{"compound": "HCl-covered tetragonal SrTiO3(001), SrO-terminated, at 14.9 HCl per nm², starting from the bare surface", "system": "reaction HCl(g) → HCl(surface, split or whole), 1.21 nm² cell", "method": "HSE06//r2SCAN+rVV10", "remark": "not checked against measurements; a lower structure may exist; a rebuilt layer, which a real surface needn't reach", "mean reaction energy (from zero up to this coverage) [eV]": -1.35, "mean reaction energy (from 9.9 per nm² up to this coverage) [eV]": -0.77}
{"compound": "gaseous P(OiPr)2", "system": "name: diisopropoxophosphorus", "method": "ωB97M-V//ωB97X-D3(BJ)", "remark": "not checked against measurements", "adiabatic ionization energy [eV]": 5.93}
{"compound": "near-surface diffusion of B deeper into Ni/Si-terminated NiSi(010)", "system": "axes b < a < c, 1.7 B atoms/nm², from its most stable site up to 2.15 Å deep to that 2.15 to 4.3 Å deep", "method": "r2SCAN+rVV10 on rescaled rev-vdW-DF2 geometries", "remark": "not checked against measurements; a host atom moved far off its site; metastable, as a structure with a displaced host atom lies over 1 eV lower; the saddle leads to a state with a displaced host atom; not the effective barrier, as the route passes a lower minimum that would trap the atom", "energy of the saddle point relative to the starting site (without zero-point energy) [eV]": 0.68}
{"compound": "Al7BN8", "space_group": "Cm", "system": "W interstitial, an ordered alloy", "method": "hybrid DFT (HSE06)", "remark": "this charge state isn't settled", "distance from the W atom to its nearest neighbour, B (charge -2) [Å]": 1.88, "distance from the W atom to its nearest neighbour, B (charge -3) [Å]": 1.90}
{"compound": "AlP (space group F-43m) doped with 7.6×10²⁰ cm⁻³ Mg occupying 3.12% of the Al sublattice", "system": "periodic array of neutral dopants, at the undoped r2SCAN lattice, no spin-orbit coupling", "method": "TASK on r2SCAN geometries", "remark": "the same calculation in HSE06 missed its lab check", "theoretical change in the band gap (undoped host with as many holes in jellium) [eV]": 0.030, "optical effective mass (undoped host with as many holes in jellium) [m_e]": 0.633, "unscreened plasma energy (undoped host with as many holes in jellium) [eV]": 1.29}
{"compound": "rutile SnO2", "space_group": "P42/mnm", "system": "Ir on Sn's site, in its lowest form at each charge", "method": "hybrid DFT (HSE06)", "remark": "the supercell may bias an open shell's anisotropy; not checked against measurements", "change in formation energy at a hydrostatic volume change of -1.5% (charge 0) [meV]": -80, "change in formation energy at a hydrostatic volume change of +1.5% (charge 0) [meV]": 78, "change in formation energy at -2% biaxial strain in the (001) plane (charge 0) [meV]": -176, "change in formation energy at +2% biaxial strain in the (001) plane (charge 0) [meV]": 171, "change in formation energy at -1% strain under uniaxial stress along [100] (charge 0) [meV]": -18, "change in formation energy at +1% strain under uniaxial stress along [100] (charge 0) [meV]": 18}
{"compound": "(EtCp)2Ru on the bare (0001) face of Ti", "system": "coverage 0.84 per nm², intact", "method": "vdW-DF2", "remark": "partly dissociated, with a bond stretched by over 18%; at best metastable, as a reacted form is lower in r2SCAN+rVV10", "shortest bond from adsorbate Ru to surface Ti [Å]": 2.34}
{"compound": "zirconium diffusing along a symmetric Σ3 (111)[1-10] tilt boundary in FCC aluminum", "method": "DFT (r2SCAN)", "remark": "this method missed its lab check", "segregation energy from its most stable site in bulk Al (negative if bound) [eV]": -0.23}
{"compound": "neighbouring Cd_B + V_N pair in unsupported monolayer h-BN", "method": "rev-vdW-DF2", "most stable charge with Fermi level in mid gap [e]": 0.00}
{"compound": "Mo2C", "space_group": "Pbcn", "system": "K migration by the vacancy mechanism, on Mo's site, paired with a vacancy of Mo, axes a < c < b, rich limits set by the pure elements or spontaneous vacancies, ignoring other compounds", "method": "RPBE on r2SCAN geometries", "remark": "the same calculation in r2SCAN missed its lab check; diffusion in real samples may be far faster", "activation energy of diffusion with equilibrium vacancies (Mo-rich) [eV]": 4.54, "activation energy of diffusion with equilibrium vacancies (C-rich) [eV]": 4.26}
{"compound": "gaseous Pb(C13H22NS2)2 (C13H22NS2 has SMILES S=C([S-])N(C1CCCCC1)C1CCCCC1)", "system": "from the crystal with space group P21/c, 4 formula units per primitive cell", "method": "rev-vdW-DF2", "dipole moment [D]": 4.93, "mean Pb-S bond length [Å]": 2.786}
{"compound": "magnesium and tantalum co-doped HfO2, antipolar orthorhombic phase (Pbca), at 3.12% and 6.25% of cation sites, respectively", "system": "stress-free, one quasi-random Hf29Ta2MgO64 cell", "method": "DFT-PBEsol", "remark": "not checked against measurements", "shortest edge of the pseudocubic cell [Å]": 4.979, "middle edge of the pseudocubic cell [Å]": 5.038, "longest edge of the pseudocubic cell [Å]": 5.207}